Simulation summary

Pd5Ag [P4/mmm], neutral interstitial oxygen atom, 54-atom cell, Pd-rich | DFT (PBEsol) | ΔE_f 1.03 eV
Mo5Ge3C [P6_3/mcm], substitutional rhenium impurity at the molybdenum site (8-fold site), 1 in 20 | DFT (PBEsol) | average DOS within approximately ±0.4 eV of the Fermi level 0.714 states/eV per atom
ordered Ga0.5Al0.5Sb [C222] | optPBE-vdW | average DOS within approximately ±0.4 eV of the Fermi level 0.360 states/eV per atom
ordered Sr0.7Ca0.3 [P-1] | DFT (r2SCAN) | formation energy per atom 0.01 eV per atom
Sc6RhAs2 [P31m], substitutional titanium impurity at the scandium site (12-fold site), 1 in 18 | DFT (r2SCAN) | energy of substitution 0.18 eV
CuGaGe [F-43m] | DFT (r2SCAN) | lattice constant a 5.804 angstrom | ρ_calc 6.996 g/cc | mean nearest-neighbour (NN) spacing 2.513 angstrom | smallest interatomic separation 2.513 angstrom
SrNb6Sn6 [P6/mmm], neutral strontium antisite on the tin site (site 3 of 3), 26-atom cell, from the pure elements | OFR2 | ΔE_f 1.09 eV
CuTiGe [P6_3mc], (11-20) slab, 8.1 Å film | hybrid DFT (HSE06) | average DOS within approximately ±0.2 eV of the Fermi level 0.474 states/eV per atom